[ωB97M(2)//PBE0-D3(BJ)] gas-phase reaction NbCl5(PH3) → NbCl5 + PH3 (remark: not checked against measurements): BDE at 298 K = 59.7 kJ/mol
[optB88-vdW//rev-vdW-DF2] an adlayer of atomic O on Si-terminated Mo5Si3(110), 1.01 nm² cell (remark: not checked against measurements; the surface itself rearranges; at best metastable in rev-vdW-DF2): average formation energy per adsorbate with respect to O₂ gas, 23.9 adsorbates/nm² = -3.38 eV
[transition-state theory on optB88-vdW//r2SCAN+rVV10] bare W(110) surface, reaction [C5H4N]* + HfCp(NMe2)3 → NMe2* + [C5H4N]Hf(C5H5)(NMe2)2* (HfCp(NMe2)3 = (cyclopentadienyl)tris(dimethylamido)hafnium) at a full inhibitor layer of pyridine (bound by pyridine → C5H4N* + ½ H2; 4.7 per nm²), less one molecule per cell,, 1.48 nm² surface unit cell, gas-phase pressure of 10 Pa (remark: not checked against measurements; a structure isn't fully relaxed; from a constrained structure, not a true saddle; with estimated vibrations): base-10 logarithm of the unimolecular rate constant from the adsorbed state in s⁻¹ at 250 °C = -22.0
[optB88-vdW//rev-vdW-DF2] CH₂CO on Zn-precovered Ir(111) (15.5 Zn/nm²), 1.03 nm² surface supercell (remark: the same calculation in rev-vdW-DF2 missed its lab check on clean surfaces): adsorption energy E_ads (negative = bound) = -0.38 eV, ΔΔE_ads vs. clean surface (positive = weaker binding) = 1.36 eV